ZrWC (P3m1); rev-vdW-DF2; density of states within about 0.2 eV of the Fermi energy: 0.549 states/eV per atom; average band velocity magnitude at EF: 2.161 10⁵ m/s
LaPd2Ge2 (I4/mmm), [001] axis strained uniaxially by -1.5%; revTPSS; density of states within about 0.2 eV of the Fermi energy: 0.529 states/eV per atom
layered LiTiS2 (P-3m1); LDA; density of states within about 0.2 eV of the Fermi energy: 0.470 states/eV per atom; average band velocity magnitude at EF: 4.032 10⁵ m/s
InLiO (P4/mmm), at 2.5 GPa; MS2; density of states within about 0.2 eV of the Fermi energy: 0.145 states/eV per atom
MoC2 (P6_222); WC; density of states within about 0.2 eV of the Fermi energy: 0.335 states/eV per atom
CoAu (R-3m); AM05; density of states within about 0.2 eV of the Fermi energy: 1.277 states/eV per atom; average band velocity magnitude at EF: 3.068 10⁵ m/s; spin polarization ratio near the Fermi energy: -77.73 %; maximum atom-resolved spin moment: 1.738 μ_B
SnReSe4 (P-6m2), +3.6% [11-20]/[1-100] shear strain; rev-vdW-DF2; density of states within about 0.2 eV of the Fermi energy: 0.556 states/eV per atom; energy relative to the unstrained structure: 1.683 meV per atom; stress in shear: 0.718 GPa
A15 V3Pb, [111] axis strained uniaxially by +0.8%; LDA (VWN); density of states within about 0.2 eV of the Fermi energy: 1.398 states/eV per atom
VGeSi (F222), (010) plane strained biaxially by +2.4%, remaining dimensions unchanged; PBE; density of states within about 0.2 eV of the Fermi energy: 0.707 states/eV per atom; energy relative to the unstrained structure: 19.79 meV per atom; mean in-plane stress (negative in compression): 8.851 GPa
BaCaCu2O4 (Amm2), cell parameters taken from BaSrCu2O4; PBE; density of states within about 0.2 eV of the Fermi energy: 0.193 states/eV per atom
TaGe (P63/mmc); PBE; density of states within about 0.2 eV of the Fermi energy: 0.859 states/eV per atom
MnFe (Pm-3m); PBEsol; density of states within about 0.2 eV of the Fermi energy: 1.163 states/eV per atom; average band velocity magnitude at EF: 3.046 10⁵ m/s; spin polarization ratio near the Fermi energy: 47.89 %; maximum atom-resolved spin moment: 1.764 μ_B
ZnGeN2 (P-6m2), cell parameters taken from ZnSiN2; PBE (remark: doubtful); density of states within about 0.2 eV of the Fermi energy: 0.168 states/eV per atom
RuNi6Al (P4/mmm); r²SCAN+rVV10; density of states within about 0.2 eV of the Fermi energy: 0.689 states/eV per atom; spin polarization ratio near the Fermi energy: -44.28 %; maximum atom-resolved spin moment: 1.772 μ_B
SrAl2Si2 (P-3m1), P = 1 GPa; PW91; density of states within about 0.2 eV of the Fermi energy: 0.129 states/eV per atom
ZrTiC2 (P2/m); optB86b-vdW; density of states within about 0.2 eV of the Fermi energy: 0.274 states/eV per atom; average band velocity magnitude at EF: 4.642 10⁵ m/s
MgY2GeS6 (P-6m2), P = 2 GPa; r2SCAN; density of states within about 0.2 eV of the Fermi energy: 0.371 states/eV per atom
PtPdSnSi (Pmc2_1); PBE; density of states within about 0.2 eV of the Fermi energy: 0.243 states/eV per atom
HfCrFe2 (P4/mmm); PBE; density of states within about 0.2 eV of the Fermi energy: 1.129 states/eV per atom; average band velocity magnitude at EF: 2.041 10⁵ m/s
GaSb3As4 (R3m), cell parameters taken from GaAl3As4; LDA; density of states within about 0.2 eV of the Fermi energy: 0.384 states/eV per atom
Ni2WSn (Fm-3m); PW91; density of states within about 0.2 eV of the Fermi energy: 1.104 states/eV per atom; average band velocity magnitude at EF: 2.740 10⁵ m/s
α-MoB2 (P6/mmm), +2.25% [0001]/[11-20] shear strain; r2SCAN; density of states within about 0.2 eV of the Fermi energy: 0.476 states/eV per atom; average band velocity magnitude at EF: 6.636 10⁵ m/s; energy relative to the unstrained structure: 2.101 meV per atom; stress in shear: 3.461 GPa
Ga2SbBr (P-6m2); rev-vdW-DF2; density of states within about 0.2 eV of the Fermi energy: 0.226 states/eV per atom
A15 Nb3Ir, biaxially strained by +2.4% in the (001) plane; MS2 (remark: doubtful: the k-mesh, or the interpolation on it, may be too coarse); density of states within about 0.2 eV of the Fermi energy: 0.627 states/eV per atom
Al2NP (P-3m1); LDA; density of states within about 0.2 eV of the Fermi energy: 0.298 states/eV per atom; average band velocity magnitude at EF: 9.894 10⁵ m/s
D022 VAl3 (I4/mmm); r2SCAN; density of states within about 0.2 eV of the Fermi energy: 0.156 states/eV per atom; average band velocity magnitude at EF: 2.241 10⁵ m/s
MoReS2Se2 (P-6m2), biaxially strained by +1.2% in the (0001) plane; PBE; density of states within about 0.2 eV of the Fermi energy: 0.441 states/eV per atom
PtTe2 (P-3m1), biaxially strained by -2% in the (10-10) plane; r²SCAN+rVV10; density of states within about 0.2 eV of the Fermi energy: 0.398 states/eV per atom
Pt3PdSi4 (Pm); r²SCAN+rVV10; density of states within about 0.2 eV of the Fermi energy: 0.217 states/eV per atom
rock salt TiN; PBE; density of states within about 0.2 eV of the Fermi energy: 0.426 states/eV per atom; average band velocity magnitude at EF: 7.008 10⁵ m/s
HfTi2NbN4 (Pmm2), P = 6 GPa; r²SCAN+rVV10; density of states within about 0.2 eV of the Fermi energy: 0.376 states/eV per atom
SnBi (Fm-3m); optB86b-vdW; density of states within about 0.2 eV of the Fermi energy: 0.591 states/eV per atom; GH: 22.71 GPa; VRH Young's modulus: 59.18 GPa; C11: 122.6 GPa; C12: 13.76 GPa; C44: 11.48 GPa